Calculated properties

formula  space group  case  method  me* [mₑ]
ordered Cd0.5Zn0.5Te  P3m1  +1.5% biaxial strain in the (0001) plane  PBE+D3(BJ)  0.08
PbSSeSn  P3m1  -  rev-vdW-DF2  0.36